Compound	Theory	Energy of formation [eV per atom]	experiment
R-diniobium pentoxide	SevenNet-0 (machine-learned potential)	-2.57	Nb2O5 (phase not stated): formation enthalpy = -454 kcal/mol (298 K)